monoclinic ZrO2 (#14), Ge_Zr-Nb_Zr complex, charge 0, spin 1/2, about C1 symmetry, nucleus: O with 3 Zr at 2.10 to 2.22 Å, 2.42 Å from the atom with the most spin by HSE06 (remark: this charge is never the stable one) -> p-orbital spin population in the atom's PAW sphere 0.044 electrons
polar orthorhombic HfO2 (#29), La_Hf-H_i complex, charge +1, spin 1/2, about C1 symmetry, nucleus: O with 3 Hf at 2.03 to 2.15 Å, 4.54 Å from the atom with the most spin by HSE06 (remark: a lower, rearranged state exists; the electron may be partly the host's own) -> p-orbital spin population in the atom's PAW sphere 0.018 electrons
theta-Al2O3, F_O-Mg_Al complex, charge -1, spin 1/2, on the O site with 3 Al at a mean 1.83 Å and the Al site with 6 O at a mean 1.93 Å, about C1 symmetry, nucleus: O with 4 Al at 1.80 to 1.98 Å, 1.8 Å from the atom with the most spin by HSE06 (remark: this charge is never the stable one) -> p-orbital spin population in the atom's PAW sphere 0.022 electrons
hexagonal GaN, Be_Ga-Mg_Ga complex, charge -1, spin 1/2, about C1 symmetry, nucleus: N with 1 Be at 1.83 Å, 2 Ga at 1.96 to 1.97 Å and 1 Mg at 2.21 Å, with the most spin by HSE06 -> p-orbital spin population in the atom's PAW sphere 0.456 electrons
HfSiO4 (I41/amd), Si on Hf's site next to a vacancy of O, charge -1, spin 1/2, about C1 symmetry, nucleus: O with 1 Si at 1.61 Å and 1 Hf at 2.02 Å, 2.54 Å from the atom with the most spin by HSE06 -> p-orbital spin population in the atom's PAW sphere 0.024 electrons
HfZrO4 (#7), Mg_Hf-N_O complex, polar orthorhombic phase, Hf and Zr in alternate (001) planes, charge +2, spin 1/2, on the O site with 2 Hf and 1 Zr at a mean 2.11 Å, about C1 symmetry, nucleus: O with 1 N at 1.36 Å, 2 Zr at 2.25 to 2.40 Å and 1 Mg at 2.33 Å, 1.36 Å from the atom with the most spin by HSE06 -> p-orbital spin population in the atom's PAW sphere 0.095 electrons
rutile GeO2, Al_Ge-Al_Ge complex, charge -1, spin 1/2, about Cs symmetry, nucleus: O with 1 Ge at 1.97 Å and 2 Al at 1.97 to 2.01 Å, with the most spin by HSE06 -> p-orbital spin population in the atom's PAW sphere 0.663 electrons
α-quartz SiO2, Mg_Si-S_O complex, charge +1, spin 1/2, about C1 symmetry, nucleus: O with 1 S at 1.59 Å and 1 Si at 1.72 Å, 1.59 Å from the atom with the most spin by HSE06 (remark: this charge is never the stable one) -> p-orbital spin population in the atom's PAW sphere 0.107 electrons
hexagonal La2O3 (P-3m1), Zn on La's site, charge -2, spin 1/2, about Cs symmetry, nucleus: O with 4 La at 2.35 to 2.41 Å, 3.75 Å from the atom with the most spin by HSE06 (remark: this charge is never the stable one) -> p-orbital spin population in the atom's PAW sphere 0.016 electrons
wurtzite AlN (#186), B_Al-N_i complex, charge +2, spin 1/2, about Cs symmetry, nucleus: N with 1 N at 1.40 Å and 3 Al at 1.90 to 2.09 Å, 1.4 Å from the atom with the most spin by HSE06 -> p-orbital spin population in the atom's PAW sphere 0.081 electrons